surface-fluorinated (1̄11)-oriented monoclinic HfO₂ (fluorine areal density 18.3 nm⁻²), F atom (bonded to W, and to Hf of the surface) of intact adsorbed WF6, surface concentration Γ = 0.76 nm⁻²
functional: PBEsol ΔSCF on r²SCAN+rVV10 geometries
remark: not checked against measurements; the surface is metastable, as it has a lower form; a bond of the surface opens
core-level F 1s binding-energy shift (relative to F bonded to W in gaseous WF6): -0.08 eV